First-principles data

gas-phase reaction NCCHO → NCCO + H by CCSD(T)//PBE0-D3(BJ) (remark: not checked against measurements) => ΔH_298K of reaction 381.7 kJ mol⁻¹